* Tl2Pt3SnS6 in P-3m1: r²SCAN ⟨q_Bader⟩(Tl) 0.64 e, ⟨q_Bader⟩(Pt) 0.21 e, ⟨q_Bader⟩(Sn) 1.60 e, ⟨q_Bader⟩(S) -0.58 e
* CsIrP4O12 in P21: r²SCAN ⟨q_Bader⟩(Cs) 0.94 e, ⟨q_Bader⟩(Ir) 1.62 e, ⟨q_Bader⟩(P) 3.87 e, ⟨q_Bader⟩(O) -1.50 e
* Sr2MgZn4Si3 in P-4m2: r²SCAN ⟨q_Bader⟩(Sr) 1.35 e, ⟨q_Bader⟩(Mg) 1.45 e, ⟨q_Bader⟩(Zn) -0.33 e, ⟨q_Bader⟩(Si) -0.94 e
* SrPbMnCl6 in P-31c: r2SCAN+U+rVV10 ⟨q_Bader⟩(Sr) 1.63 e, ⟨q_Bader⟩(Pb) 1.38 e, ⟨q_Bader⟩(Mn) 1.47 e, ⟨q_Bader⟩(Cl) -0.75 e